Computed values

crystal, space group, theory, result
SnTl₃Na₃Cl₈, No. 166, r2SCAN+rVV10, me* (DOS) 0.59 m_e; NC (300 K) 1.1e+19 cm^-3; energy offset of the second conduction band from the first 0.61 eV; hole effective mass 3.5 m_e; hole density-of-states effective mass 9.1 m_e; hole effective density of states (Nv) at 300 K 6.9e+20 cm^-3
Pb₂OsO₆H, No. 8, r²SCAN, enthalpy of formation -1.16 eV/atom